Simulation summary

At the r2SCAN meta-GGA level, SnAuNi (I4/mmm, #139) shows a formation energy per atom of -0.1 eV atom⁻¹. At the PET-OMAD-S (machine-learned potential) level, CaMgSi (calcium magnesium silicide) (P6₃mc, #186) (remark: without LO-TO splitting) shows a highest-frequency Γ mode without LO–TO splitting of 319 cm-1. According to r2SCAN meta-GGA, CaSiSeO₆ (P312, #149) (at the lattice parameters of CaGeSeO₆) has a static dielectric constant of 10. According to DFT (PBEsol), Ag2ZnSn (I-4m2) (remark: without LO-TO splitting) has a highest-frequency Γ mode without LO–TO splitting of 148 cm-1. At the DFT (PBEsol) level, AlSc₃Si₂ (Immm, #71) (remark: without LO-TO splitting) shows a highest-frequency Γ mode without LO–TO splitting of 375 cm-1. At the PET-OMat-S (machine-learned potential) level, Al₃Co (P6₃/mmc, #194) shows an elastic stiffness coefficient c44 of 56.28 GPa, a Poisson's ratio ν_H in the Hill approximation of 0.309, a longitudinal wave velocity of the polycrystalline aggregate of 6.919 km s⁻¹, an isotropic aggregate V_S of 3.637 km s⁻¹ and a Debye temperature Θ_D from the average sound velocity of 500.7 K. At the r2SCAN meta-GGA level, GaCu₂Zr (P4/mmm, #123) shows a cell volume per atom of 15 Å3/atom. At the PET-MAD-S 1.6+D3(BJ) (machine-learned potential) level, LaBaO₂Cl (P4mm, #99) shows a Hill shear modulus of 14.57 GPa, an isotropic Young's modulus in the Voigt–Reuss–Hill (VRH) scheme of 39.25 GPa, an elastic stiffness coefficient c11 of 80.37 GPa, an elastic stiffness coefficient c12 of 33.93 GPa, an elastic stiffness coefficient c13 of 31.94 GPa and an elastic stiffness coefficient c33 of 45.87 GPa. According to r2SCAN+D3(BJ)-ATM+SOC, Ba2SrIn2As2P2 (Cm) (remark: doubtful: it includes the strain energy of another functional's geometry) has a ΔH_mix relative to Ba₂SrIn₂As₄ (C2/m) and Ba₂SrIn₂P₄ (C2/m) of 3.533 meV atom⁻¹. According to r2SCAN+D3(BJ), GaInCu₂O₄ (P6̄m2, #187) has a formation energy per atom of -1.4 eV atom⁻¹. At the HSE06 hybrid DFT level, KSe (dipotassium diselenide) (P6₃/mmc, #194) shows a calculated direct band gap of 1.934 eV. According to DFT (PBEsol), TaLaPO (P4/nmm, #129) has a formation energy per atom of -2.0 eV atom⁻¹.